C14 Be2Mo (P63/mmc): theory against experiment

Lattice constant c
- calculated, r²SCAN: 7.285 Å
- calculated, GGA-PBEsol: 7.262 Å
- expt.: 7.34 Å (C14)

Density
- calculated, GGA-PBEsol: 6.19 g/cm³
- calculated, r2SCAN+rVV10: 6.11 g/cm³
- calculated, r²SCAN: 6.09 g/cm³
- expt.: 6.058 g/cm³ (X-ray density)

Lattice constant a
- calculated, GGA-PBEsol: 4.422 Å
- calculated, r²SCAN: 4.439 Å
- expt.: 4.442 Å (MgZn2 type)
- expt.: 4.433 Å (MgZn2 type)
- expt.: 4.434 Å (C14)